B_Si at the Σ5 (210)[001] STGB in diamond-cubic Si, q = 0, areal solute density of 1 per 0.99 nm² by DD-PBE0 (remark: not checked against measurements; a carrier is delocalized, so it depends on the cell's size; its electronic state is unsure) => segregation energy from a substitutional site in bulk Si (negative if bound) (most stable site) -0.15 eV